Computed values

We ran MS-PBEl on Zn2Be2STe3 in Pmm2 and found that its hole mass (harmonic mean over directions) is 0.311 m_e. We ran TPSSh on GaCdKTe3 in P1 and found that its theoretical smallest direct gap is 1.114 eV. We ran GGA-PBEsol on CdSe in Fm-3m and found that its density of states within about 0.2 eV of the Fermi level is 0.312 states/eV per atom and its mean Fermi velocity is 4.184 10⁵ m/s. We ran MS0 on MoLiNa2F6 in Fm-3m and found that its volume is 12.6 Å³ per atom. We ran GGA-PBEsol on Nb3V4 in I4/mmm and found that its theoretical band gap is 0.00 eV. When δ-WN in P-6m2 (+1.5% shear strain between [0001] and [1-100]) is calculated with PET-OMat-S (machine-learned potential) (remark: without LO-TO splitting), the highest zone-center phonon is 401 cm⁻¹. We ran GGA-PBEsol on InSnRbBr2Cl4 in C2 and found that its formation energy is -1.28 eV per atom. We ran PET-OMAD-S (machine-learned potential) on Lu3YSb2Te2 in Cm (remark: doubtful: this method may have relaxed the cell to another structure than the given one) and found that its volume is 27.8 Å³ per atom. We ran GGA-PBEsol on YBiF6 in Fm-3m and found that its lowest optical phonon at the zone centre (negative if imaginary) is 23.21 cm⁻¹, its mean electronic relative permittivity is 2.254, its long-wavelength refractive index (mean over directions) is 1.501 and its birefringence (extraordinary less ordinary index) is 0.000. We ran non-SCC DFTB (tight binding) on boron nitride (BN) in F-43m (+3.6% uniaxial strain parallel to [001]) and found that its energy relative to the unstrained cell is 15.38 meV/atom and its uniaxial stress, positive in tension is 21.25 GPa. When TlMgSbCl6 in P312 is calculated with GGA-PBEsol, the static dielectric constant is 12.4. When Ag3C3N3Te2S in Cm is calculated with LDA, the formation energy is 0.40 eV per atom.